Task: estimate the r2SCAN+rVV10//rev-vdW-DF2 result for the reaction HCOOH* → COOH* + H* on Rh(111) precovered with 2.5 Me-amd per nm² (1.57 nm² cell, Me-amd: N,N'-dimethylacetamidinate) (remark: not checked against measurements; the slab's lower magnetic state isn't used).
Answer: reaction energy relative to isolated adsorbed species, without coadsorbate interactions -1.00 eV

Task: estimate the rev-vdW-DF2 result for the reaction Zr(CH3)Cp2Cl* → ZrCp2Cl* + CH3* on Al-terminated D023-ZrAl3(110) (remark: this method puts whole depositions too far uphill).
Answer: reaction energy relative to isolated adsorbed species, without coadsorbate interactions -0.64 eV